DFT results

[DFT (LDA)] monoclinic ordered W0.75Mo0.25STe0.75Se0.25 in #6 (remark: doubtful: it includes the strain energy of another functional's geometry): energy relative to the composition-weighted average of W3MoS4Se4 and W3MoS4Te4 in their Pm forms = -8.069 meV per atom
[DFT (LDA)] monoclinic ordered W0.75Mo0.25STe0.5Se0.5 in #6 (remark: doubtful: it includes the strain energy of another functional's geometry): energy relative to the composition-weighted average of W3MoS4Se4 and W3MoS4Te4 in their Pm forms = -1.269 meV per atom